First-principles data

Q: What does kinetic Monte Carlo on BEEF-vdW (VASP) give for chemisorbed oxygen on Ta(110) dosed at 600 K with 300 L of O2?
A: The Θ(O) is 1 ML.